{"formula": "AuNb5Pd4", "sg": "P4/mmm", "xc": "r2SCAN", "abs. cross section per particle volume (small sphere in water, 400–700 nm) [μm²/μm³]": 16, "abs. cross section per particle volume (small sphere in water, 700–1350 nm) [μm²/μm³]": 3.5}
{"formula": "MoTaTi", "sg": "Cmcm", "xc": "r2SCAN", "abs. cross section per particle volume (small sphere in water, 400–700 nm) [μm²/μm³]": 13, "abs. cross section per particle volume (small sphere in water, 700–1350 nm) [μm²/μm³]": 4.1}
{"formula": "Y6C2SeS3", "sg": "C2/m", "xc": "r2SCAN", "abs. cross section per particle volume (small sphere in water, 400–700 nm) [μm²/μm³]": 13, "abs. cross section per particle volume (small sphere in water, 700–1350 nm) [μm²/μm³]": 18}
{"formula": "Co2IrRh", "sg": "I-4m2", "xc": "r2SCAN", "abs. cross section per particle volume (small sphere in water, 400–700 nm) [μm²/μm³]": 7.9, "abs. cross section per particle volume (small sphere in water, 700–1350 nm) [μm²/μm³]": 2.9}